Calculated properties

Within harmonic transition-state theory on RPBE//rev-vdW-DF2, the reaction PF2O* → PFO* + F* on Co(0001) is found to have a lg(k$_{fwd}$/s⁻¹) at 200 °C of 2.5, a lg(k$_{fwd}$/s⁻¹) at 300 °C of 4.5, a lg(k$_{fwd}$/s⁻¹) at 400 °C of 5.8 and a log₁₀(k_−1/s⁻¹), reverse step, per site with θ = 1 for each reacting adsorbate, T = 300 °C of 7.4.
Within G0W0@ωB97X-D3(BJ)//ωB97X-D3(BJ), gaseous GeF2Cl (name: chlorodifluorogermyl radical) (remark: not checked against measurements) is found to have a binding energy of the occupied level numbered 7 from the HOMO, degenerate sets counted once of 15.6 eV, a binding energy of the occupied level numbered 8 from the HOMO, degenerate sets counted once of 15.9 eV, a binding energy of the occupied level numbered 9 from the HOMO, degenerate sets counted once of 16.2 eV, a binding energy of the occupied level numbered 10 from the HOMO, degenerate sets counted once of 16.3 eV, a binding energy of the occupied level numbered 11 from the HOMO, degenerate sets counted once of 16.6 eV and a binding energy of the occupied level numbered 12 from the HOMO, degenerate sets counted once of 17.1 eV.
The reaction AlMe2* → AlMe* + Me* (further dissociation; following AlMe3 → AlMe2* + Me*; the grafted Al is bonded to two Si of the surface) on unpassivated Si(100) with a p(2×2) buckled-dimer reconstruction (1.18 nm² cell) was studied in r2SCAN+rVV10 (remark: its k-points omit Γ, so the gap may be too wide), where its position of the slab's highest filled level on the vacuum scale prior to the reaction step equals -5.13 eV and its vacuum-aligned lowest empty level of the slab before the surface reaction equals -4.59 eV.
Within PBE0-D3(BJ) on r2SCAN+rVV10 geometries, one CO2 molecule in non-crystalline TiSi$_{2}$O$_{6}$ (at one cell's lowest site, centred 3.13 Å from the nearest atom of the undisturbed glass, closest contact O to Ti 2.54 Å) (remark: not checked against measurements; a learned potential made the glass; for the intact gas, which may also react with the glass) is found to have an incorporation energy E$_{inc}$ (free-gas reference, negative means bound) of -0.52 eV.
Within detailed balance with unit sticking on r2SCAN+rVV10//rev-vdW-DF2, TiF3 adsorbed on Si/Ti-terminated C54-TiSi2(131) (axes a < b < c) (remark: the same calculation in rev-vdW-DF2 missed its lab check on binding energies) is found to have a base-10 logarithm of the desorption rate constant in s⁻¹ at 200 °C of -25.8, a base-10 logarithm of the desorption rate constant in s⁻¹ at 300 °C of -18.2 and a base-10 logarithm of the desorption rate constant in s⁻¹ at 400 °C of -12.9.
oxygen-vacancy–nitrogen complex near the interface of an amorphous Al$_{2}$O$_{3}$ film on amorphous InGaZnO$_{4}$ (0.7 Å into the amorphous InGaZnO4 from interface 2) was studied in HISS (remark: one site in one model; a lower structure may be missing; the passivant doesn't stay bonded at the defect; includes a wider rearrangement of the stack; an unsure charge correction; its depth differs with its charge; not checked against measurements), where its N binding energy with E$_{F}$ at the valence band edge of a-InGaZnO$_{4}$ (free-atom reference, positive = bound) equals 8.77 eV and its E$_{b}$(N) at E$_{F}$ = midgap of a-InGaZnO$_{4}$ (vs. free N atom, E$_{b}$ > 0 means bound) equals 3.44 eV.
cubic SrTiO3 (Pm-3m) with Y on 12.5% of the Sr sites (2.1×10²¹ cm⁻³) (periodic array of neutral dopants, at the undoped r2SCAN lattice, no spin-orbit coupling) was studied in r²SCAN (remark: not checked against measurements; forms that distort the whole host were lower), where its penetration of the Fermi level into the rigid conduction band of the undoped host filled with as many electrons equals 0.220 eV and its Fermi-level DOS of the undoped crystal in the rigid-band approximation (RBA) at the same electron density n equals 1.6e+22 per eV per cm³.
the Si-site vacancy in the interface region of SiO$_{2}$ on a 4H-SiC(1$\bar{1}$00) substrate (3.8 Å into the 4H-SiC from interface 2, at a site bonded to 4 C) was studied in HSE06 (remark: one site in one model; this method missed its lab check), where its vertical -2-to--3 level measured from the valence band maximum of 4H-SiC equals 3.23 eV, its E$_{rel}$ (q: -2 → -3, after the vertical transition) equals 0.36 eV, its vertical -3-to--2 level measured from the valence band maximum of 4H-SiC equals 2.51 eV, its E$_{rel}$ (q: -3 → -2, after the vertical transition) equals 0.36 eV and its ΔQ (-2/-3) equals 0.8 amu^½ Å.
rutile TiO2 with 2 In for Ti and 1 W for Ti in 16 formula units (lowest arrangement found, stress-free, space group P1, the ideal rutile cell's axes a ≤ b) was studied in PBEsol (remark: not checked against measurements; the rutile cell can't hold a distortion that may lower it; the cell is polar, so this may be a frozen ferroelectric's response; undoped rutile TiO2 comes out much too soft; includes local shifts around the defects), where its ionic polarisation using formal charges equals 10.1 μC/cm².
Within B3LYP-D4/C-PCM, the second transition state in the aqueous cleavage of the Ga-O bond of Ga(OH)2(H2O)-OSi(OH)3 (a cluster model of a silicate of Ga) by H2O2 (keeping its O-O bond) (3 further explicit waters, etchant at 1 mol/L, a path on which the metal first binds the new group; at this point: 2 H transfers) is found to have a distance between the central Ga and the leaving O of 1.849 Å and an absolute value of the imaginary frequency of 395 cm^-1.
An O atom (bonded to 2 Si at 1.59 to 1.64 Å with an angle of 124°; 2.7 Å from the defect's centre; 2.2 Å into the amorphous SiO2 from the interface) at an O vacancy with added 2 F (charge 0; 0.5 Å into the amorphous HfO2 from the interface) in a stack of amorphous HfO2 on amorphous SiO2 was studied in HSE06 ΔSCF (remark: atoms' shifts narrowly missed their lab check; one small model of the interface; includes a wider rearrangement of the stack), where its O 1s core-level shift (CLS) referenced to the same atom in the defect-free cell equals 0.63 eV.
the gas-phase conversion of SiBr$_{2}$(OH)$_{2}$ to SiBr(OH)$_{3}$ via protonolysis by H$_{2}$O with release of HBr was studied in CCSD(T)//ωB97X-D3(BJ), where its 298 K reaction enthalpy equals -29.6 kJ mol⁻¹.
Within HSE06, Y on Al's site next to a vacancy of Al in wurtzite AlN (space group P63mc) (charge 0, spin 3/2, about Cs symmetry, nucleus: N with 3 Al at 1.87 to 1.89 Å, with the most spin, mean of 2 alike) is found to have a ¹⁴N isotropic hyperfine coupling constant of 9.63 MHz, a nitrogen-14 anisotropic hyperfine parameter (A∥ − a)/2 of 12.3 MHz, a ¹⁴N NQCC of 5.43 MHz, an electric field gradient asymmetry parameter of 0.02, a Voronoi spin population of the atom of 0.823 electrons and a spin-up minus spin-down s occupation in the atom's PAW sphere of 0.021 electrons.
Within r2SCAN+rVV10//rev-vdW-DF2, CH$_{2}$CCH$_{2}$ adsorbed on Si-terminated NiSi$_{2}$(111) precovered with 15.6 Ni per nm² (1.15 nm² cell) (remark: the same calculation in rev-vdW-DF2 missed its lab check on clean surfaces) is found to have a surface binding energy of the adsorbate, E$_{b}$ (negative if bound) of -1.77 eV and an adsorption energy difference from the bare surface (positive if weaker) of 0.55 eV.
Ni migration by the vacancy mechanism in RhSi (space group Pnma) (on Si's site, paired with a vacancy of Si, axes b < a < c, rich limits set by the pure elements or spontaneous vacancies, ignoring other compounds) was studied in optB86b-vdW on r2SCAN geometries (remark: the same calculation in r2SCAN missed its lab check; diffusion in real samples may be far faster), where its Q with thermal equilibrium vacancies (Rh-rich limit) equals 1.72 eV and its Q with thermal equilibrium vacancies (Si-rich limit) equals 3.29 eV.
A C atom (in C6H18HfN3; bonded to 3 H and N; C-N 1.46 Å; one of 4 alike) of the adsorbed product of the step Hf(NMe2)3* → Hf(NMe2)2* + NMe2* (earlier: Hf(NMe2)4 dissociates at its bond to NMe2) on adsorbate-free Ge(100) with buckled Ge-Ge dimers in a p(2×2) arrangement (coverage 0.78 per nm²) was studied in r2SCAN on r2SCAN+rVV10 geometries (remark: the product may have lower forms), where its C Bader charge (ground state) equals 0.34 e, its C Bader charge (core-hole state, incl. hole charge) equals -0.78 e, its ΔN$_{Bader}$ of the adsorbate (core-hole state minus ground state, overestimates charge transfer) equals 0.30 and its CLS_max − CLS_min for C 1s over like atoms (initial state) equals 0.42 eV.